Q: What does transition-state theory on rev-vdW-DF2 with r2SCAN+rVV10's prefactor give for a single H atom adsorbed on clean GaN(10-10) (remark: the same calculation in r2SCAN+rVV10 missed its lab check on barriers)?
A: The rate per path of hopping in the second easiest direction (25 °C) is 1.2e-22 s⁻¹, the rate per path of hopping in the second easiest direction (100 °C) is 1.5e-15 s⁻¹, the rate per path of hopping in the second easiest direction (250 °C) is 1.9e-07 s⁻¹ and the rate per path of hopping in the second easiest direction (400 °C) is 0.0064 s⁻¹.

Q: What does transition-state theory on RPBE with r2SCAN+rVV10's prefactor give for a F adatom on W(110) (remark: the same calculation in r2SCAN+rVV10 missed its lab check on barriers; only a scale, as the barrier is under 3 kT)?
A: The rate per path of hopping in the second easiest direction (400 °C) is 3e+11 s⁻¹.